Calculated properties

| Compound | Theory | Remark | Share of the nitride etch rate (ER) from the helper molecule | log₁₀ S (selectivity for nitride) |
|---|---|---|---|---|
| HF with trifluoroacetic acid, 230 °C, 1000 Pa | B3LYP-D3(BJ) saddle energies with OrbMol vibrations in Eyring rates | the pressure is the additive's, beside 1,000 Pa of HF | 0.89 | 4.06 |